TaNi₂Cu (space group I-4m2, tetragonal) by SevenNet-l3i5 (machine-learned potential) (remark: without LO-TO splitting) -> highest-frequency Γ mode without LO–TO splitting 238 cm^-1